r²SCAN+rVV10 predicts that a C atom (in a molecule with no bond to the surface; bonded to 3 H and N; one of 6 alike) of intact adsorbed ZrCp(NMe2)3 on amorphous SiO$_2$ with 4.1 OH groups/nm² (adsorbed at an areal density of 0.69/nm²) (remark: one small patch, and a learned potential made the glass; the surface is metastable, as it has a lower form; at best metastable, as a reacted form is lower) has a shortest C–H bond length of 1.09 Å, a length of the longest carbon–hydrogen bond of 1.10 Å, a C–N bond length of 1.44 Å and a Δz above the uppermost heavy atom of the adsorbate-free surface of 4.2 Å.